Formula & Symmetry & Case & Theory & Remark & Result \\
\hline
Ta$_{7}$Mo intermetallic & Cmmm & Hf$_{\mathrm{Ta}}$ defect (next to 8 Ta), with 7.14% hafnium & PBEsol & - & average DOS within approximately ±0.4 eV of the Fermi level 1.213 states/eV per atom \\
La8Rh5Co & I-4 & Ru substituting for Rh (site 1 of 2), 1 in 10 & LDA & - & average DOS within approximately ±0.4 eV of the Fermi level 0.612 states/eV per atom \\
VCuZn$_{6}$ intermetallic & P4/mmm & neutral Zn$_{\mathrm{V}}$ defect, calculated in a cell of 32 atoms & r2SCAN & doubtful & average DOS within approximately ±0.4 eV of the Fermi level 0.322 states/eV per atom; spin polarization near the Fermi level 16.80 %; net spin magnetic moment per cell 2.218 Bohr magnetons; largest atomic spin magnetic moment 1.843 Bohr magnetons \\
HfZr2TaN4 & P3m1 & neutral Ta vacancy, 32-atom cell & AM05 & - & average DOS within approximately ±0.4 eV of the Fermi level 0.311 states/eV per atom \\
Ta3AlB8 & P6/mmm & - & v2-sregTM & doubtful: the average over energy may be far from the value at the Fermi level itself, and can even change the other way & average DOS within approximately ±0.4 eV of the Fermi level 0.238 states/eV per atom \\
Y$_{5}$Ge$_{3}$ (yttrium germanide) & P6$_{3}$/mcm & - & v2-sregTM & - & average DOS within approximately ±0.4 eV of the Fermi level 0.598 states/eV per atom \\
MgMo$_{2}$Si$_{2}$ (magnesium molybdenum silicide) & P4/mbm & neutral Mg$_{\mathrm{Mo}}$ defect, calculated in a cell of 30 atoms & PBEsol & - & average DOS within approximately ±0.4 eV of the Fermi level 0.293 states/eV per atom \\
YNb$_{2}$Pd$_{9}$ intermetallic & I4/mmm & neutral V$_{\mathrm{Pd}}$ defect (site 3 of 4), calculated in a cell of 24 atoms & r2SCAN & - & average DOS within approximately ±0.4 eV of the Fermi level 0.428 states/eV per atom \\
Si$_{4}$Sn$_{3}$Ge & P$\bar{4}$3m & - & LAK & - & average DOS within approximately ±0.4 eV of the Fermi level 0.013 states/eV per atom \\
CaNiRuGe2 & I-4m2 & - & HSE03 & - & average DOS within approximately ±0.4 eV of the Fermi level 0.295 states/eV per atom \\
NiCuAl3 & P3m1 & - & r2SCAN & - & average DOS within approximately ±0.4 eV of the Fermi level 0.190 states/eV per atom \\
Ca$_{2}$Zn$_{7}$Ga intermetallic & P$\bar{4}$m2 & - & r2SCAN+SOC & - & average DOS within approximately ±0.4 eV of the Fermi level 0.406 states/eV per atom \\
Zr$_{3}$Ti$_{5}$N$_{8}$ (zirconium titanium nitride) & F222 & C$_{\mathrm{N}}$ defect (site 2 of 5), 1 of 16 replaced & HSE06 & - & average DOS within approximately ±0.4 eV of the Fermi level 0.325 states/eV per atom \\
Ga$_{2}$NAs & Cm & neutral V$_{\mathrm{Ga}}$ defect (next to 1 N), calculated in a cell of 32 atoms & r2SCAN & - & average DOS within approximately ±0.4 eV of the Fermi level 0.140 states/eV per atom \\
Fe4PdNi5 & Pmmm & neutral Ni vacancy (site 2 of 3), 40-atom cell & r2SCAN+rVV10 & - & average DOS within approximately ±0.4 eV of the Fermi level 0.680 states/eV per atom; spin polarization near the Fermi level -58.46 %; net spin magnetic moment per cell 61.36 Bohr magnetons; largest atomic spin magnetic moment 3.127 Bohr magnetons \\
SrCa2Mg9 & R-3m & - & HSE06 & - & average DOS within approximately ±0.4 eV of the Fermi level 0.507 states/eV per atom \\
W4Os8GaSn3 & I4/mmm & - & PBEsol & - & average DOS within approximately ±0.4 eV of the Fermi level 0.720 states/eV per atom \\
Hf$_{2}$Ir intermetallic & Fd$\bar{3}$m & Sc$_{\mathrm{Hf}}$ defect (6-fold site), 1 of 16 replaced & PBEsol & - & average DOS within approximately ±0.4 eV of the Fermi level 0.898 states/eV per atom \\
VMo$_{3}$S$_{6}$Se$_{2}$ & Cm & neutral Vac$_{\mathrm{S}}$ defect (site 6 of 6), calculated in a cell of 24 atoms & r2SCAN+D3(BJ) & - & average DOS within approximately ±0.4 eV of the Fermi level 0.249 states/eV per atom; spin polarization near the Fermi level -0.21 %; net spin magnetic moment per cell 1.015 Bohr magnetons; largest atomic spin magnetic moment 0.706 Bohr magnetons \\
Zr$_{2}$Cu$_{2}$Zn intermetallic & P4/mbm & - & r2SCAN & - & average DOS within approximately ±0.4 eV of the Fermi level 0.833 states/eV per atom \\
SrIr2In2 & P4/nmm & - & HSE06 & - & average DOS within approximately ±0.4 eV of the Fermi level 0.328 states/eV per atom \\
InSb-IV & Cmcm & W$_{\mathrm{In}}$ defect (site 1 of 2), 1 of 12 replaced & HSE06 & doubtful: the cells may differ in a second way, such as a distortion that only some of them made, so their differences needn't come from the stated change & average DOS within approximately ±0.4 eV of the Fermi level 0.365 states/eV per atom \\
MgHfRhGa intermetallic & F$\bar{4}$3m & - & PBEsol & - & average DOS within approximately ±0.4 eV of the Fermi level 0.442 states/eV per atom \\
YSi$_{3}$ (yttrium silicide) & I4/mmm & W$_{\mathrm{Y}}$ defect (17-fold site), 1 of 8 replaced & PBEsol & - & average DOS within approximately ±0.4 eV of the Fermi level 0.405 states/eV per atom \\